First-principles data

Pd4Y3 (space group No. 148), (4-3-11) surface
functional: r²SCAN
work function: 3.41 eV

Nb2TaB4 (space group No. 71), (015) surface
functional: r²SCAN
work function: 4.50 eV